Simulation summary

An O atom (neighbours Ga at 1.86 Å (which has 4 O), Zn at 2.05 Å (5 O), Ga at 2.06 Å (3 O), In at 2.36 Å (5 O); 2.63 Å from the defect) at an O vacancy (charge 0; the missing O was bonded to 2 In, 1 Ga and 1 Zn; nearest metals Ga at 1.5 Å, Zn at 2.2 Å, In at 2.3 Å, In at 2.8 Å and Ga at 3.3 Å) in a-InGaZnO4 cooled at a rate of 270 × 10¹² K/s (broadened by 1 eV, energy scale aligned to the experimental peak of ZnO) was studied in r2SCAN with a full core hole (remark: such values missed their lab check; a learned potential made the glass), where its onset of the O K-edge absorption (where the cross-section reaches 0.25 Mb) equals 531.75 eV, its centroid of the O K-edge absorption (over 528 to 548 eV) equals 538.36 eV, its peak energy of the O K-edge absorption (1st of 3 peaks) equals 534.4 eV, its peak energy of the O K-edge absorption (2nd of 3 peaks) equals 536.1 eV and its peak energy of the O K-edge absorption (3rd of 3 peaks) equals 540.6 eV.